SiO2 on the polar faces of 4H-SiC, Si atom (bonded to 1 F at 1.57 Å and 3 O at 1.60 to 1.62 Å; bonded to the added F; 3.7 Å into the amorphous SiO2 from the interface at the Si face (0001) of 4H-SiC) at an O dangling bond (backed by one Si) with F in place of the O (charge 0; 3.3 Å into the amorphous SiO2 from the interface at the Si face (0001) of 4H-SiC) in a stack
functional: r2SCAN ΔSCF on HSE06 geometries
remark: atoms' shifts narrowly missed their lab check; one small model of the interface; the frozen core made Si's shifts 12% too large in test molecules; includes this model's interface dipole
Si 2p binding energy shift with respect to the average in the interior of defect-free 4H-SiC: 2.88 eV